{"formula": "Si2N2O glass", "case": "reaction Si-O + NH3 → Si-NH2 + H-O of one molecule with one Si-O bond, mean value for 3 representative bonds", "xc": "r2SCAN+rVV10", "remark": "barely checked against measurements; a learned potential made the glass; probably about 0.2 eV too low, to judge by coupled cluster on molecules; at some sites the attacked bond doesn't fully break; includes the molecule's move from another atom, where it may react more easily; at some sites a higher saddle may lie on the way", "activation energy relative to the molecule's lowest-energy state next to the bond [eV]": 2.96}
{"formula": "bare In0.5Ga0.5P(110) surface", "case": "reaction AsH3(g) → AsH2* + H* (dissociative adsorption; AsH2 goes to the Ga atom and H to the P atom) at two bonded surface atoms (bare Ga and bare P), surface cell area 1.36 nm²", "xc": "r2SCAN+rVV10", "remark": "this method missed its lab check on barriers; one random arrangement of the alloy", "activation barrier from the adsorbed state [eV]": 1.03, "ΔE_TS with reactants at infinite separation as reference [eV]": 0.38, "reverse reaction barrier [eV]": 1.36}
{"formula": "(001)-(2×1) surface of Si0.75Ge0.25 strained to silicon (−1.0%), hydrogen-terminated away from the reaction site", "case": "reaction Ge2H6(g) → GeH3* + GeH3* (dissociative adsorption; GeH3 goes to the Ge atom and GeH3 to the Si atom) at the two atoms of one dimer (bare Si and bare Ge), surface cell area 2.36 nm²", "xc": "ωB97M-V//r2SCAN+rVV10", "remark": "r2SCAN+rVV10 missed its lab check on barriers; one random arrangement of the alloy", "activation barrier from the adsorbed state [eV]": 1.01, "ΔE_TS with reactants at infinite separation as reference [eV]": 0.32, "overall energy barrier (largest rise from any state to a later one) [eV]": 1.01}
{"formula": "AlN glass", "case": "reaction Al-N + H2 → Al-H + H-N of one molecule with one Al-N bond, at the bond with the lowest TS energy found", "xc": "rev-vdW-DF2 on r2SCAN+rVV10 geometries", "remark": "barely checked against measurements; a learned potential made the glass; probably about 0.2 eV too low, to judge by coupled cluster on molecules; the search is unsure in glasses with a metal; the molecule may have easier ways to react", "activation energy relative to the molecule's lowest-energy state next to the bond [eV]": 0.40}
{"formula": "amorphous SiO2 with 4.1 OH per nm²", "case": "reaction pyrrole → NC4H4* + H* (by N-H scission, opening one of the surface's Si-O bonds), 1.45 nm² cell", "xc": "HSE06-D3(BJ)//r2SCAN+rVV10", "remark": "r2SCAN+rVV10 missed its lab check on barriers; one patch of a glass that a learned potential made; the adsorbed and transition states count from slightly different forms of the surface; the slab has a lower form", "E_a from the adsorbed state [eV]": 2.28}
{"formula": "amorphous HfO2 with 6.7 OH per nm²", "case": "reaction C5H13O2Si* + H2 → C5H14O2Si + H* at a full inhibitor layer of trimethoxy(propyl)silane (bound by Si(nPr)(OMe)3 + H* → SiC5H13O2* + CH4O; 2.5 per nm²), 1.19 nm² cell", "xc": "optB88-vdW//r2SCAN+rVV10", "remark": "r2SCAN+rVV10 missed its lab check on layers' densities and losses; a higher saddle may lie on the way; one patch of a glass that a learned potential made; the reference surface relaxed to a lower form", "E_a from the adsorbed state [eV]": 2.13, "ΔE‡ relative to the separated reactants [eV]": 2.06}
{"formula": "Si(001)-(2×1) with all other surface sites capped by H", "case": "reaction PH2* + H* → PH* + H2(g) (elimination from an adsorbed fragment; the group's H leaves with the other site's H, and its P atom bonds to that site) at neighbouring atoms of two dimers in one row (Si-PH2 and Si-H), surface cell area 2.36 nm²", "xc": "r2SCAN+rVV10", "remark": "not checked against measurements", "ΔE‡ [eV]": 2.38, "reverse activation energy from the adsorbed products [eV]": 0.81}
{"formula": "bare Co(0001)", "case": "reaction C2H3O2* → C2H3O* + O* at a full inhibitor layer of acetic acid (bound by AcOH → C2H3O2* + ½ H2; 6.8 per nm²), 1.47 nm² cell", "xc": "optB88-vdW//r2SCAN+rVV10", "remark": "r2SCAN+rVV10 missed its lab check on layers' densities and losses; other bonds change too", "energy barrier to reaction [eV]": 1.11}
{"formula": "otherwise hydrogen-covered (000-1) face of 4H-SiC with bilayer steps", "case": "reaction SiH2Cl* + H* → SiH2* + HCl(g) (elimination from an adsorbed fragment; the group's Cl leaves with the other site's H, and its Si atom bonds to that site) at an atom of a step's edge and the lower terrace's nearest (Si-SiH2Cl and C-H), surface cell area 2.62 nm²", "xc": "HSE06-D3(BJ)//r2SCAN+rVV10", "remark": "not checked against measurements", "ΔE‡ [eV]": 2.93, "reverse activation energy from the adsorbed products [eV]": 1.54}
{"formula": "Ir(111) at zero adsorbate coverage", "case": "etch step XeF2(g) → F (on 1 Ir) + XeF (on 1 Ir) (XeF2 breaking its Xe-F bond), surface unit cell of 1.02 nm²", "xc": "r2SCAN+rVV10", "remark": "not checked against measurements; no saddle was found", "transition-state energy relative to the initial state of the path [eV]": 0.00}
{"formula": "H-terminated Si0.5Ge0.5(100)-(2×1) surface with one H per dimer atom", "case": "etch step (*Ge)2(*SiH)GeH + Cl2(g) → (*Ge)2GeHCl + *SiHCl (Cl2 breaking the Ge-Si dimer bond), surface unit cell of 1.22 nm²", "xc": "HSE06-D3(BJ)//r2SCAN+rVV10 with a ωB97M-V cluster correction", "remark": "r2SCAN+rVV10 missed its lab check on barriers; a lower path may exist; one random arrangement of the alloy", "intrinsic activation energy (relative to the adsorbed reactant) [eV]": 0.78, "saddle-point energy relative to the separated reactants [eV]": 0.62, "E_a,rev [eV]": 3.98, "overall barrier (largest rise from any state to a later one) [eV]": 0.78}
{"formula": "c(4×4)β reconstruction of clean GaAs(001)", "case": "reaction Zn(CH3)2(g) → ZnCH3* + CH3* (dissociative adsorption) at the two atoms of one dimer (bare As and bare As), central dimer of the block, 1.28 nm² surface cell", "xc": "RPBE//r2SCAN+rVV10", "remark": "r2SCAN+rVV10 missed its lab check on barriers; other bonds change too", "activation barrier from the adsorbed state [eV]": 1.13, "ΔE_TS with reactants at infinite separation as reference [eV]": 1.47, "reverse reaction barrier [eV]": 1.55, "overall energy barrier (largest rise from any state to a later one) [eV]": 1.47}
{"formula": "OH- and NH-terminated β-Si3N4(0001) (6.0 OH/nm², 6.0 NH/nm²)", "case": "reaction O-H* + Ru(PhEt)(Et-chd) → O-Ru(PhEt)(Et-chd·H)* (Ru(PhEt)(Et-chd) = (1-ethyl-1,4-cyclohexadiene)(ethylbenzene)ruthenium), 1.50 nm² surface unit cell", "xc": "ωB97M-V//r2SCAN+rVV10", "remark": "r2SCAN+rVV10 missed its lab check on barriers; a lower path may exist; the slab has a lower form", "E_a from the adsorbed state [eV]": 1.10, "ΔE‡ relative to the separated reactants [eV]": 0.07}
{"formula": "TiN(111), with a full layer of NH in the places of the next N", "case": "reaction N-H* + Ru(EtCp)2 → N-Ru(EtCp)* + EtCpH (Ru(EtCp)2 = bis(ethylcyclopentadienyl)ruthenium), 0.93 nm² cell", "xc": "r2SCAN+rVV10", "remark": "this method missed its lab check on barriers; a structure isn't fully relaxed; crowded by its periodic images; the path was followed in a higher electronic state", "E_a from the adsorbed state [eV]": 3.22, "ΔE‡ relative to the separated reactants [eV]": 2.21}
{"formula": "β-ZrF4 (100) facet", "case": "ligand transfer F* + SiCl4 → Cl* + SiFCl3, which hands Cl to a top Zr atom (originally bonded to 6 F), surface unit cell of 1.54 nm²", "xc": "RPBE//r2SCAN+rVV10", "remark": "r2SCAN+rVV10 missed its lab check on barriers", "intrinsic activation energy (relative to the adsorbed reactant) [eV]": 1.17, "saddle-point energy relative to the separated reactants [eV]": 1.84, "reverse activation energy from the adsorbed products [eV]": 1.14, "overall barrier including desorption (largest rise from any state to a later one) [eV]": 1.84}
{"formula": "bare (110) face of tungsten", "case": "reaction [S]* + Mo(PhEt)2 → [S]Mo(PhEt)* + PhEt (Mo(PhEt)2 = bis(ethylbenzene)molybdenum) at a full inhibitor layer of butanethiol (bound by BuSH → C4H9* + S* + ½ H2; 2.7 per nm²), 1.48 nm² surface unit cell", "xc": "r2SCAN+rVV10", "remark": "not checked against measurements; from a constrained structure, not a true saddle", "E_a from the adsorbed state [eV]": 2.51}